DFT results

vdW-DF2 run on Ta5Ru in Cmmm, (010) surface, 6.8 Å film finished: work function Φ = 5.03 eV
r2SCAN+rVV10 run on MnAl3 in P42/mnm, (100) surface, 15.5 Å film finished: work function Φ = 3.78 eV
GGA-PBEsol run on BiSb3Se4Te2, P substituting for Te (next to 1 Bi and 5 Sb) in a sheet, 1 in 4 (remark: doubtful) finished: work function Φ = 5.50 eV
r²SCAN run on CuAl5, (110)-cut slab, about 9 Å thick ({111} on the underlying cubic axes), with Ga for the outermost Al finished: work function Φ = 4.09 eV
AM05 run on VNbO4(001) slab in C2/m, 6.2 Å film (remark: doubtful) finished: work function Φ = 3.75 eV
GGA-PBEsol run on MgY2Ga2 in P4/mbm, (100) surface, 14.6 Å film finished: work function Φ = 3.28 eV
r²SCAN run on Nb8Fe(010) slab in Fmmm, 14.5 Å film finished: work function Φ = 3.91 eV
rev-vdW-DF2 run on Ru4RhAl5, (110)-cut slab, about 9 Å thick ({310} on the underlying cubic axes), with In for the outermost Al finished: work function Φ = 4.32 eV
HSE03 run on CaYRh2 in P4/mmm, (110) surface, 4.8 Å film finished: work function Φ = 3.11 eV
HSE run on La3Zn2Al, (110)-cut slab, about 13 Å thick, with Ga for the outermost Al finished: work function Φ = 3.00 eV
MS1 run on TiCuB(001) slab in Cmcm, 7.5 Å film finished: work function Φ = 3.95 eV
r2SCAN-L run on CaPdCuGa2 in I-4m2, (100) surface, 8.5 Å film finished: work function Φ = 3.78 eV